Simulation summary

According to harmonic transition-state theory on optB88-vdW//rev-vdW-DF2, the reaction Si2H6* → SiH3SiH2* + H* on Ir(211) precovered with 1.6 acac per nm² (1.82 nm² cell, acac: acetylacetonate) (remark: the same calculation in rev-vdW-DF2 missed its lab check on clean surfaces' barriers; the layer has a lower arrangement that the search missed; the search may have missed a lower arrangement of the layer; the saddle is mainly another motion than the bond's breaking; may be too fast, as any rise to the separated fragments isn't counted; a reactant or product has no intact minimum) has a log10 of the reaction probability per collision from the gas (300 °C, if the layer doesn't block it) of 0.0.